Calculated properties

* amorphous HfO$_2$ surface with an OH density of 6.7 nm⁻², HfCl4 adsorbed on a full inhibitor layer of HCOOH (bound by HCOOH + OH* → CHO2* + H2O; 6.7 per nm²), 1.19 nm² cell: transition-state theory on r²SCAN+rVV10 (remark: not checked against measurements; one patch of a glass that a learned potential made; with estimated vibrations) Arrhenius activation energy of molecular desorption (250 °C) 1.17 eV, log10 of the prefactor of molecular desorption in s⁻¹ (250 °C) 18.6, log10 of the rate constant of molecular desorption in s⁻¹ (150 °C) 4.7, log10 of the rate constant of molecular desorption in s⁻¹ (250 °C) 7.3, log10 of the rate constant of molecular desorption in s⁻¹ (350 °C) 9.1